DFT results

1. Ti6Nb3Fe2Co (Cmmm): r2SCAN calculated band gap 0.0 eV
2. monoclinic CsSnFBr₂(010) slab (P2₁/m, no. 11), 13.1 Å thick: PBEsol (remark: doubtful: the cells may differ in a second way, such as a distortion that only some of them made, so their differences needn't come from the stated change) calculated band gap 2.8 eV
3. tetragonal Ti₄IrAg (P4/mmm, no. 123): PBEsol calculated band gap 0.0 eV
4. Ta4WMo5 (P4/mmm), (110) surface, 6.8 Å film: HSE06 calculated band gap 0.0 eV
5. rhombohedral Au₆Zn₈Ga (R-3, no. 148): PBEsol calculated band gap 0.0 eV
6. Ca2Pd2Ga (C2/c), (010) surface, 11.3 Å film: HSE06 calculated band gap 0.0 eV
7. tetragonal BaLa₂Zn₃(101) slab (P4/mmm, no. 123), 14.3 Å thick: HSE06 calculated band gap 0.0 eV
8. La₃Pt₂NiSn₃, (10-10) film, film thickness ~13 Å, plane indexed on the ordered lattice: SOGGA calculated band gap 0.0 eV
9. monoclinic MgPb₂SnSe₂S₂ (P2₁/m, no. 11): HSE06 calculated band gap 0.8 eV
10. trigonal Hf₃Zr₂WSi₆C₁₂ (P31m, no. 157): HSE06 calculated band gap 0.0 eV
11. rhombohedral ZrV₃C₄ (R-3m, no. 166): HSE06 calculated band gap 0.0 eV
12. Mg3YCu3, (0001) film, about 9 Å thick (on the ordered crystal's own axes), with Cd for the outermost Mg: PBEsol calculated band gap 0.0 eV
13. orthorhombic RbSrCl₃ (Pnma, no. 62): HSE06 calculated band gap 6.6 eV
14. cubic Ca₈PN₄(001) slab (F-43m, no. 216), 5.2 Å thick: HSE06 calculated band gap 0.0 eV
15. B1 magnesium selenide: MS1 calculated band gap 2.4 eV [measured: MgSe (zinc blende, F-43m): band gap 4.05 eV (300 K)]
16. tetragonal Hf₂Ti₄In₂C(101) slab (I4/mmm, no. 139), 19.6 Å thick: r2SCAN calculated band gap 0.0 eV
17. tetragonal HfNb₂VC₄(100) slab (I4/mmm, no. 139), 11.1 Å thick: HSE06 calculated band gap 0.0 eV
18. tetragonal Fe₈Pt(100) slab (I4/mmm, no. 139), 17.1 Å thick: HISS calculated band gap 0.0 eV
19. tetragonal Au₄Al₃(110) slab (I4/mmm, no. 139), 12.2 Å thick: HSE06 calculated band gap 0.0 eV
20. rhombohedral In₃Al₂N₂P₃(11-20) slab (R3m, no. 160), 5.7 Å thick: HSE12 calculated band gap 1.7 eV
21. Sr3FeSn2O9 (P-3m1): r2SCAN+rVV10 calculated band gap 0.0 eV
22. tetragonal Sc₄RhPd₃(110) slab (P4/mmm, no. 123), 11.3 Å thick: HSE06 calculated band gap 0.0 eV
23. tetragonal Sr₂Ca₂SbBiO(100) slab (I4mm, no. 107), 11.9 Å thick: r2SCAN calculated band gap 0.0 eV
24. orthorhombic BaMgH₄(110) slab (Cmcm, no. 63), 7.9 Å thick: HSE06 calculated band gap 3.1 eV
25. cubic YRhPdIn (F-43m, no. 216): HSE06 calculated band gap 0.0 eV
26. CaSn2Te3 (P-3m1), (10-10) surface, 11.6 Å film: r2SCAN calculated band gap 0.8 eV
27. monoclinic AgCdGaTe₃(010) slab (Cm, no. 8), 6.7 Å thick: HSE06 calculated band gap 1.9 eV
28. tetragonal CuAgGa₂Se₄ (I-4, no. 82): PBE0 calculated band gap 2.0 eV
29. tetragonal Cs₂MnF₂Cl₄(100) slab (I4/mmm, no. 139), 13.8 Å thick: HISS calculated band gap 2.3 eV
30. tetragonal BaZn₃Ga(100) slab (I4mm, no. 107), 6.7 Å thick: BEEF-vdW calculated band gap 0.0 eV
31. hexagonal ZrNbAlC(11-20) slab (P-6m2, no. 187), 7.9 Å thick: HSE06 calculated band gap 0.0 eV
32. La4CoTe2 (I4/mmm): WC calculated band gap 0.0 eV